Computed values

Formula, Space group, System, Functional, Result
BaAu2P4, No. 70, "+2% biaxial strain in the (010) plane, other dimensions held", HSE06, computed minimum direct band gap 1.065 eV; energy difference ΔE with respect to the unstrained lattice 5.498 meV/atom; ⟨σ∥⟩ (tension positive) 1.798 GPa
BaMg2P2O8, No. 148, -, DD-RSH-CAM+SOC, computed minimum direct band gap 10.02 eV
ordered AuIn0.5Ga0.5O2, No. 58, -, HSE06, computed minimum direct band gap 1.110 eV
Ba2LaTaO6, No. 225, -, HSE06, computed minimum direct band gap 4.989 eV